Simulation summary

Crystal, Space group, System, Method, Remark, Nb-N bond length (most elongated bond of this type) under a tensile strain of 12.5% [Å], Nb-N bond length (most elongated bond of this type) under a tensile strain of 15% [Å], Nb-N bond length (most elongated bond of this type) under a tensile strain of 17.5% [Å]
NbN, Fm-3m, "under a constant hydrostatic pressure of 4 GPa, in tension along [100], other stresses relaxed, stress and strain counted from the hydrostatic state", r2SCAN, "in r2SCAN the structure is unstable, or nearly so, even before it's strained", 2.471, 2.526, 2.581